Calculated properties

Compound; Symmetry; Case; Theory; Remark; Computed direct band gap [eV]; observed
Na3AsS4; P-421c; (001) surface, 7.2 Å film; HSE06@PBE; -; 3.335; -
HfPtSe3Te; Pm; -; r2SCAN+D3(BJ); doubtful: the gap is so narrow that the bands may be crossed or inverted; 0.096; -
ordered BiBr0.5I2.5; Cm; -; HSEsol; -; 2.815; -
monoclinic indium(II) selenide; C2/m; sheet, 1L; PBE+D3(BJ); -; 1.967; bulk InSe (hexagonal layered): smallest direct gap 1.4 eV
Al4GeO8(001); C2/m; film 7.6 angstroms in thickness; HSE06@PBE; -; 3.406; -
YbMg2Sb2; P-3m1; -; HSE03; 4f levels left out; 1.859; -
Sb2Se2Te; R-3m; sheet, 3L; PBE0@PBE; -; 1.050; -
YRbS2; R-3m; -; LAK; -; 3.562; -
GaIn2P2As; Imm2; -; GGA-PBE; -; 0.750; -
BaCl2; -; (110) film, about 10 Å thick, with Ca for the outermost Ba; HSE06@PBE; -; 5.650; -
GaAl5Sb6(010); Cm; film 19.8 angstroms in thickness; PBE+D3(BJ); -; 1.037; -
rutile SnO2; P42/mnm; -; HSE06@PBE; -; 2.830; band gap 3.5 eV (rutile)